Calculated properties

interstitial C near the interface of SiO2 on 4H-SiC(11-20), 0.7 Å into the amorphous SiO2 from interface 2, bonded to 1 C + 1 O at charge +2, bonded to 1 C + 1 O + 1 Si at charge -2 / hybrid DFT (HSE06) (remark: one site in one model; this method missed its lab check; includes rebonding) / ε_vert(-1 → 0) − E_VBM of 4H-SiC: 1.91 eV / relaxation energy after the vertical transition from charge -1 to 0: 1.20 eV / mass-weighted distortion ΔQ (0/-1): 6.4 amu^½ Å